monoclinic Cs$_2$Na$_2$B$_{10}$O$_{17}$ (space group C2/c) / r2SCAN shifted to the HSE06 gap / 589 nm refractive index along an indicatrix axis inclined at 34° to a 1.53 / refractive index along the b axis at 589 nm 1.57 / index of refraction at 589 nm for light polarized 18° from the c-axis 1.59